Crystal & Case & Theory & Remark & Result \\
\hline
H interstitial near the amorphous Al$_{2}$O$_{3}$/amorphous Si$_{3}$N$_{4}$ interface & 0.5 Å into the amorphous Al2O3 from interface 2, bonded to 1 O at charge +1, bonded to 2 Al at charge -1 & HISS & one site in one model; its depth differs with its charge; the same calculation in HSE06 missed its lab check & ε(+1/-1) − E$_{VBM}$, a-Si$_{3}$N$_{4}$ 2.27 eV \\
near-interface H_i at the GaN(1$\bar{1}$00)/Si$_{3}$N$_{4}$ interface & 0.8 Å into the amorphous Si3N4 from interface 2, bonded to 1 N at charge +1, bonded to 1 Ga + 1 Si at charge -1 & HSE06 & one site in one model; one charge is only metastable; this method missed its lab check & ε(+1/-1) − E$_{VBM}$, a-Si$_{3}$N$_{4}$ 2.41 eV; (+1/-1) charge transition level below the CBM of amorphous Si$_{3}$N$_{4}$ 2.03 eV \\